DFT results

crystal & space group & method & remark & result \\
\hline
NiZnAl$_{4}$ & I4$_{1}$/amd & r²SCAN & - & resistivity at 300 K of a square wire 8 nm wide in r2SCAN, with any correction for spin-orbit coupling 16.6 μΩ cm; Drude lifetime of the electrons at 300 K in r2SCAN, with any correction for spin-orbit coupling 15.2 fs; phonon-limited resistivity at 77 K by Ziman's formula in r2SCAN, with any correction for spin-orbit coupling 0.64 μΩ cm; plasma energy in r2SCAN, with any correction for spin-orbit coupling 7.06 eV; rise of the phonon-limited resistivity with temperature at 300 K in r2SCAN, with any correction for spin-orbit coupling 0.399 % per K; ratio of the highest to the lowest resistivity by direction in r2SCAN, with any correction for spin-orbit coupling 1.14 \\
TlFeMo$_{2}$O$_{8}$ & P$\bar{3}$ & r2SCAN+U, with HSE06's ε∞ & - & highest vibration at Γ, with the longitudinal shift 971 cm⁻¹; largest principal refractive index 1.94 \\
(0001)-oriented Ir$_{2}$Si$_{3}$ surface & P6$_{3}$/mmc & r²SCAN & - & surface energy 1.45 J/m² \\
Tm3Cu4Ge4 & Immm & r²SCAN & 4f moments left out & magnetic moment 0.00 μB per atom \\
Cs$_{2}$WSe$_{4}$ & Pnma & r2SCAN+rVV10 & - & calculated band gap 1.79 eV \\
NaTaB$_{4}$ & P6/mmm & r²SCAN & - & volume 10.2 Å³ per atom \\
Sc$_{2}$ZnN & Cmcm & G0W0 from r2SCAN & - & lifetime of electrons at 2 eV by G0W0 3.7 fs; inelastic mean free path of electrons at 2 eV by G0W0 1.0 nm; inelastic mean free path of electrons at 5 eV by G0W0 0.2 nm; lifetime of holes at 2 eV by G0W0 2.4 fs; inelastic mean free path of holes at 2 eV by G0W0 1.16 nm \\
AlGe$_{2}$Sb & I$\bar{4}$2d & Boltzmann equation in r2SCAN+rVV10 & - & ratio of the best direction's lattice thermal conductivity to the worst's at 300 K by the Boltzmann equation in r2SCAN 1.20; lattice thermal conductivity in its worst direction at 300 K by the Boltzmann equation in r2SCAN 16.75 W/(m K); mean width of the phonons, as a share of their frequency, in r2SCAN with dispersion forces at 300 K 0.4 %; mean lattice thermal conductivity at 300 K by the Boltzmann equation in r2SCAN 18.99 W/(m K) \\